When Sn substituting for Sb (site 6 of 6) in Sb6Se2Te7 in P1 (1 in 12) is calculated with r²SCAN+D3(BJ) (remark: doubtful: it includes the strain energy of another functional's geometry), the ΔE_sub is -0.19 eV.

We ran PET-OMat-S (machine-learned potential) on CdSn4Se5 in I4/mmm and found that its incompressibility is 44 GPa.